First-principles data

We ran SCAN on Ag2ZnSiS2Se2 [Fmm2] (on the lattice of Ag2CdSiS2Se2) and found that its calculated lowest direct bandgap is 0.807 eV.
We ran B3PW91 on half-Heusler HfPtGe [F-43m] (+2.4% biaxial strain in the (111) plane) and found that its calculated lowest direct bandgap is 1.810 eV.
We ran TASK on RbNaZn2Sb2 [P-3m1] and found that its calculated lowest direct bandgap is 1.442 eV.
When HfAuGa [F-43m] is calculated with hybrid DFT (HSE06), the calculated lowest direct bandgap is 1.323 eV.